DFT results

| formula | system | functional | remark | result |
|---|---|---|---|---|
| aqueous reaction of water with the HfO2 model cluster Hf(OH)3-OHf(OH)3 that breaks the Hf–O bond | 3 extra explicit H2O, pure water, hydrolysis reaction | LC-ωPBE-D3(BJ)/SMD//B3LYP-D4 | this method missed its lab check; the change with temperature is unreliable; the metal has fewer neighbors than in many solids, so may react far more easily than its film; the metal may hold too few waters; ωB97M-V's barriers on metals are below measured ones; forms with a further bridge, which can be much lower, were left out | per-bond log10 TST rate (rate in s⁻¹) in water alone at T = 80 °C 3.0; per-bond log10 TST rate (rate in s⁻¹) in water alone at T = 160 °C 4.7 |
| Si-O bond breaking by HF(aq) in SiO2 modeled as a Si(OSiH3)2Cl-OSiH3 cluster | explicit solvation by 3 further H2O, 1 mol dm⁻³ etchant, by an associative mechanism | LC-ωPBE-D3(BJ)/SMD//B3LYP-D4 | this method missed its lab check; the change with temperature is unreliable | common logarithm of the transition-state theory (TST) rate per bond per second in 1 molar etchant at 80 °C 2.8 |
| aqueous-phase hydrolysis of the In-Sb linkage by H3O⁺ in the In(OH)2(H2O)-SbH2 cluster representing InSb | hydrolytic pathway, 1 M etchant, 3 added explicit waters | ωB97M-V/C-PCM//B3LYP-D4 | this method missed its lab check; the change with temperature is unreliable; the metal has fewer neighbors than in many solids, so may react far more easily than its film; the metal may hold too few waters; ωB97M-V's barriers on metals are below measured ones | common logarithm of the transition-state theory (TST) rate per bond per second in 1 molar etchant at 80 °C -6.0; common logarithm of the transition-state theory (TST) rate per bond per second in 1 molar etchant at 160 °C -2.4 |
| Zr-O bond breaking by HF(aq) in ZrO2 modeled as a ZrF3-OZr(OH)3 cluster | 1 M etchant, 3 more waters treated explicitly, bond from the metal to the incoming group forms first | PBE0-D3(BJ)/SMD//B3LYP-D4 | this method missed its lab check; the change with temperature is unreliable; another path, with a much lower barrier, may be taken instead; the metal has fewer neighbors than in many solids, so may react far more easily than its film; the metal may hold too few waters; ωB97M-V's barriers on metals are below measured ones; forms with a further bridge, which can be much lower, were left out | common logarithm of the transition-state theory (TST) rate per bond per second in 1 molar etchant at 80 °C 5.4 |
| Si-Si bond cleavage in SiH2(OH)-SiH3 (a cluster model of silicon) by OH⁻ in aqueous solution | explicit solvation by 3 further H2O, 1 mol dm⁻³ etchant, by an associative mechanism | ωB97M-V/C-PCM//B3LYP-D4 | this method missed its lab check; the change with temperature is unreliable | common logarithm of the transition-state theory (TST) rate per bond per second in 1 molar etchant at 80 °C 5.6 |
| the aqueous cleavage of the Si-O bond of Si(OH)3-OSiH3 (a cluster model of SiO2) by HF | 3 further explicit waters, etchant at 1 mol/L, associative path | PBE0-D3(BJ)/SMD//B3LYP-D4 | this method missed its lab check; the change with temperature is unreliable | common logarithm of the transition-state theory (TST) rate per bond per second in 1 molar etchant at 80 °C 2.6 |
| the aqueous cleavage of the Ti-N bond of Ti(NH2)3-NHTi(NH2)3 (a cluster model of a nitrogen-rich nitride of Ti) by HF | 3 further explicit waters, etchant at 1 mol/L, a path on which the metal first binds the new group | LC-ωPBE-D3(BJ)/SMD//B3LYP-D4 | this method missed its lab check; the change with temperature is unreliable; the metal has fewer neighbors than in many solids, so may react far more easily than its film; the metal may hold too few waters; ωB97M-V's barriers on metals are below measured ones; forms with a further bridge, which can be much lower, were left out | common logarithm of the transition-state theory (TST) rate per bond per second in 1 molar etchant at 80 °C 5.6 |
| aqueous cleavage of the Si-Si bond of Si(OH)-Si across the dimer of a nine-atom cage cut from Si(100) and capped with H (a cluster model of silicon) by F⁻ | explicit solvation by 3 further H2O, 1 mol dm⁻³ etchant, by an associative mechanism | ωB97M-V/C-PCM//B3LYP-D4 | this method missed its lab check; the change with temperature is unreliable | common logarithm of the transition-state theory (TST) rate per bond per second in 1 molar etchant at 80 °C 1.0 |